Simulation summary

α-AlF3(01-12) (CN = 5 site), ligand transfer F* + SiHCl(CH3)2 → H* + SiFCl(CH3)2, which hands H to a top Al atom (originally bonded to 5 F), lateral cell area of 1.92 nm² by RPBE//r²SCAN+rVV10 (remark: not checked against measurements; includes a rearrangement after desorption) → energy to desorb the gaseous product -1.48 eV
θ-TaN(0001) terminated by a full layer of NH at the sites of the next N layer, reaction N-Ta(NtBu)(NEt2)2* + H → N-Ta(NtBu)(NEt2)(NEtCHMe)* + H2 (hydrogen abstraction by a radical; following N-H* + Ta(NtBu)(NEt2)3 → N-Ta(NtBu)(NEt2)2* + HNEt2; the grafted Ta is bonded to one N of the surface), 0.89 nm² slab cell by r²SCAN+rVV10 (remark: not checked against measurements; its electronic state is in doubt) → desorption energy of the volatile product 0.05 eV
Ge(111) covered by 1 ML F (one per top Ge atom), etch step (*Ge)GeF3 + HCl(g) → *GeH + GeClF3(g) (HCl breaking the last Ge-Ge back bond; once the site has reacted with 2 F2), lateral cell area of 1.25 nm² by HSE06-D3(BJ)//r²SCAN+rVV10 (remark: not checked against measurements; a better way to the gas may need less; an adsorbed atom starts beneath the surface; other bonds change too) → energy to desorb the gaseous product 0.53 eV
β-Si3N4(0001) with 6.0 Si-H and 6.0 NH per nm², etch step (*N)2(*NH)SiH + HF(g) + H2O(g) → (*N)(*NH)SiHF + *NH + H2O(g) (HF breaking the Si-N back bond (to *N), with H2O as the proton's relay), periodic slab with a lateral area of 1.50 nm² by RPBE//r²SCAN+rVV10 (remark: not checked against measurements; a better way to the gas may need less) → E_des of the gaseous product 0.07 eV
hydroxylated α-Al2O3(0001), with 15.3 bridging OH per nm², reaction O-H* + O-B(OH)2* → (O)2B(OH)* + H2O (condensation; following O-H* + BCl3 → O-BCl2* + HCl and then O-BCl2* + H2O → O-BCl(OH)* + HCl and then O-BCl(OH)* + H2O → O-B(OH)2* + HCl; the grafted B is bonded to one O of the surface), periodic cell with a 1.37 nm² cross section by HSE06-D3(BJ)//r²SCAN+rVV10 (remark: not checked against measurements; includes a rearrangement after desorption) → energy of desorption of the volatile reaction product -0.20 eV
hydroxylated monoclinic ZrO2(-111), with 4.5 bridging OH per nm², reaction O-H* + (O)2Zr(NEtMe)2* → (O)3Zr(NEtMe)* + HNEtMe (later ligand exchange; following O-H* + Zr(NEtMe)4 → O-Zr(NEtMe)3* + HNEtMe and then O-H* + O-Zr(NEtMe)3* → (O)2Zr(NEtMe)2* + HNEtMe; the grafted Zr is bonded to four O of the surface), 1.33 nm² cell by r²SCAN+rVV10 (remark: not checked against measurements; may be largely strain) → energy of desorption of the volatile reaction product 1.53 eV
NH2- and H-covered AlN(10-10), each outermost Al bearing one NH2 and each outermost N one H, reaction N-H* + N-Ta(NH2)4* → (N)2Ta(NH2)3* + NH3 (condensation; following N-H* + TaCl5 → N-TaCl4* + HCl and then N-TaCl4* + NH3 → N-TaCl3(NH2)* + HCl and then N-TaCl3(NH2)* + NH3 → N-TaCl2(NH2)2* + HCl and then N-TaCl2(NH2)2* + NH3 → N-TaCl(NH2)3* + HCl and then N-TaCl(NH2)3* + NH3 → N-Ta(NH2)4* + HCl; the grafted Ta is bonded to one N of the surface), 0.93 nm² slab cell by RPBE//r²SCAN+rVV10 (remark: not checked against measurements; a surface group had already gained or lost an atom, unlike in the equation; the starting fragment isn't quite the equation's) → desorption energy of the volatile product 0.29 eV
TMS-functionalized amorphous SiO2 with 2.1 O-TMS groups/nm² and 2.1 OH groups/nm², etch step (*O)3Si(OH) + HF(g) + HF(g) → (*O)2SiF(OH) + *OH + HF(g) (HF breaking the Si-O back bond, with a second HF as the proton's relay), at the Si atom initially coordinated to four O atoms at 1.60, 1.61, 1.62 and 1.65 Å, breaking the 1.60 Å bond, 1.45 nm² supercell by rev-vdW-DF2//r²SCAN+rVV10 (remark: not checked against measurements; a better way to the gas may need less; one patch of a glass that a learned potential made; one site of one small amorphous model) → E_des of the gaseous product 0.43 eV
RuAl(110) surface carrying 1.0 Cl atoms per nm² on its terrace, etch step *RuCl2 + *Cl → RuCl3(g) (the Ru is an adatom, and takes Cl from the terrace), lateral cell area of 1.00 nm² by r²SCAN+rVV10 (remark: not checked against measurements; its electronic state is in doubt; r2SCAN+rVV10's magnetism here may be an artefact; the open-shell product is less sure) → energy to desorb the gaseous product 4.78 eV
uncovered In0.5Ga0.5As (110) crystal face, etch step *Ga + *AsH2 + HF(g) → *Ga-F + AsH3(g) (HF turning AsH2 into AsH3, with its F going to Ga; once the site has reacted with 2 HF), periodic slab with a lateral area of 1.46 nm² by RPBE//r²SCAN+rVV10 (remark: not checked against measurements; a better way to the gas may need less; the alloy is an ordered stand-in) → E_des of the gaseous product 0.18 eV
amorphous Ta2O5 with 4.7 OH per nm², reaction O-H* + O-Ti(OiPr)3* → (O)2Ti(OiPr)2* + iPrOH (later ligand exchange; following O-H* + Ti(OiPr)4 → O-Ti(OiPr)3* + iPrOH; the grafted Ti is bonded to two O and one OH of the surface), 1.27 nm² cell by RPBE//r²SCAN+rVV10 (remark: not checked against measurements; one patch of a glass that a learned potential made) → desorption energy of the volatile product 0.54 eV
bare hexagonal La2O3(0001), etch step *OH + *OH → *O + H2O(g) (H2O forming from OH and a neighbouring OH; once the site has reacted with 2 HBr), 1.20 nm² cell by rev-vdW-DF2//r²SCAN+rVV10 (remark: not checked against measurements; includes a rearrangement after desorption; the product is barely a minimum) → E_des of the gaseous product 0.36 eV